DFT results

Task: estimate the DD-PBE0 on HSE06 geometries result for the Ca_Al-Hf_Al associate in wurtzite AlN (P6_3mc, no. 186) (charge +1, spin 1/2, about C1 symmetry, nucleus: Al with 4 N at 1.85 to 1.90 Å, 1.9 Å from the atom with the most spin, the lower in isotropic coupling's size of 2 such) (remark: the isotropic part lacks core polarization).
Answer: ²⁷Al isotropic hyperfine coupling constant -27.0 MHz and ²⁷Al anisotropic hyperfine constant b (A∥ = a + 2b) 0.77 MHz

Task: estimate the DD-PBE0 on HSE06 geometries result for the point defect Co_Al in α-Al2O3 (R-3c, no. 167) (charge +1, spin 1/2, about C3 symmetry, nucleus: Al with 6 O at 1.84 to 1.98 Å, 2.8 Å from the atom with the most spin, mean of 3 alike) (remark: the isotropic part lacks core polarization).
Answer: ²⁷Al isotropic hyperfine coupling constant 5.75 MHz and ²⁷Al anisotropic hyperfine constant b (A∥ = a + 2b) 1.26 MHz